Computed values

gaseous GeH2(OH)2, name: dihydroxygermane / ωB97M-V//ωB97X-D3(BJ) (remark: the ion is at best metastable) / Ge 4p share of the extra electron's orbital in the relaxed anion: 46 % / O 2p share of the extra electron's orbital in the relaxed anion: 25 % / Ge 4s share of the extra electron's orbital in the relaxed anion: 15 % / H 1s share of the extra electron's orbital in the relaxed anion: 4 % / share of the extra electron's orbital in the relaxed anion that lies outside the free atoms' occupied shells: 8 % / root-mean-square radius of the extra electron's orbital in the relaxed anion: 2.1 Å
gaseous GeMe(NH2), name: amido(methyl)germanium / ωB97M-V//ωB97X-D3(BJ) (remark: more diffuse functions might bind the anion more; the ion is at best metastable) / Ge 4p share of the extra electron's orbital in the relaxed anion: 86 % / N 2p share of the extra electron's orbital in the relaxed anion: 6 % / share of the extra electron's orbital in the relaxed anion that lies outside the free atoms' occupied shells: 4 % / root-mean-square radius of the extra electron's orbital in the relaxed anion: 2.2 Å
gaseous GeH3(OiPr), name: isopropoxygermane / ωB97M-V//ωB97X-D3(BJ) (remark: the ion is at best metastable) / Ge 4p share of the extra electron's orbital in the relaxed anion: 47 % / H 1s share of the extra electron's orbital in the relaxed anion: 16 % / O 2p share of the extra electron's orbital in the relaxed anion: 15 % / Ge 4s share of the extra electron's orbital in the relaxed anion: 15 % / share of the extra electron's orbital in the relaxed anion that lies outside the free atoms' occupied shells: 5 % / root-mean-square radius of the extra electron's orbital in the relaxed anion: 2.1 Å
gaseous GeMeF, name: fluoro(methyl)germanium / ωB97M-V//ωB97X-D3(BJ) / Ge 4p share of the extra electron's orbital in the relaxed anion: 91 % / F 2p share of the extra electron's orbital in the relaxed anion: 4 % / root-mean-square radius of the extra electron's orbital in the relaxed anion: 2.1 Å
gaseous GeMe3(StBu), name: (tert-butanethiolato)trimethylgermane / ωB97M-V//ωB97X-D3(BJ) (remark: the ion is at best metastable) / Ge 4p share of the extra electron's orbital in the relaxed anion: 30 % / S 3p share of the extra electron's orbital in the relaxed anion: 26 % / Ge 4s share of the extra electron's orbital in the relaxed anion: 17 % / C 2p share of the extra electron's orbital in the relaxed anion: 12 % / H 1s share of the extra electron's orbital in the relaxed anion: 5 % / C 2s share of the extra electron's orbital in the relaxed anion: 4 %
gaseous GeMeCl, name: chloro(methyl)germanium / ωB97M-V//ωB97X-D3(BJ) / Ge 4p share of the extra electron's orbital in the relaxed anion: 90 % / Cl 3p share of the extra electron's orbital in the relaxed anion: 5 % / root-mean-square radius of the extra electron's orbital in the relaxed anion: 2.0 Å
gaseous GeH(GeH3), name: (germyl)hydridogermanium / ωB97M-V//ωB97X-D3(BJ) / Ge 4p share of the extra electron's orbital in the relaxed anion: 94 % / H 1s share of the extra electron's orbital in the relaxed anion: 5 % / root-mean-square radius of the extra electron's orbital in the relaxed anion: 2.0 Å
gaseous GeH3(OMe), name: methoxygermane / ωB97M-V//ωB97X-D3(BJ) (remark: the ion is at best metastable) / Ge 4p share of the extra electron's orbital in the relaxed anion: 47 % / H 1s share of the extra electron's orbital in the relaxed anion: 16 % / O 2p share of the extra electron's orbital in the relaxed anion: 15 % / Ge 4s share of the extra electron's orbital in the relaxed anion: 15 % / share of the extra electron's orbital in the relaxed anion that lies outside the free atoms' occupied shells: 4 % / root-mean-square radius of the extra electron's orbital in the relaxed anion: 2.1 Å